DFT results

According to PBE, Ge2SnTiO6 in P4/mmm has a formation energy of -1.5 eV/atom. At the PW91 level, ZnMnSe2 in R3m shows a formation energy of -0.5 eV/atom. According to PBE, CsNaOs4O12 in I-4m2 (remark: doubtful: it includes the strain energy of another functional's geometry) has a formation energy of -1.2 eV/atom. At the PBEsol level, Ti3Mo2Cu5 in P3m1 shows a formation energy of 0.2 eV/atom. At the PET-OMat-S (machine-learned potential) level, a nanosheet of V2Te2P shows a formation energy of -0.5 eV/atom. According to MACE-MPA-0 (machine-learned potential), Pt5Ga3 in Cmmm has a formation energy of -0.6 eV/atom. At the MACE-MPA-0 (machine-learned potential) level, ScGa2BN4 in Pm shows a formation energy of -0.7 eV/atom. According to PET-MAD-S 1.6 (machine-learned potential), Ca3PbF8 in Cmmm has a formation energy of -3.8 eV/atom.